Simulation summary

crystal; symmetry; theory; remark; Ba6S5–Ba6Se5 mixing energy (C2/m endmembers as reference) [meV/atom]
Ba6SeS4; No. 12; HSE06; doubtful: it includes the strain energy of another functional's geometry; 2.959